r²SCAN on r²SCAN+rVV10 geometries predicts that a freestanding (001)-oriented monoclinic ZrO2 (P21/c) thin film with a thickness of 6 cation layers (bare 2×1 supercell of 54 Å² with 1 Ge substituting for Zr, dopants at mid-film) (remark: not checked against measurements; the doped film is only metastable) has an E_sol (from rutile GeO2, releasing m-ZrO2) of 0.584 eV per Ge and an absolute difference in vacuum-level step between the doped and undoped films of 0.16 eV.

one-shot HSE06 on r²SCAN+rVV10 orbitals and geometries predicts that a free-standing (001) film of 6 cation layers cut from monoclinic (P21/c) Hf0.5Zr0.5O2 (Hf and Zr in alternate planes, 2×1 cell, bare, doped with 1 Ge for Hf per 53 Å² cell, dopants in the middle layers) (remark: not checked against measurements) has an E_sol (from rutile GeO2, releasing m-HfO2) of 0.633 eV per Ge.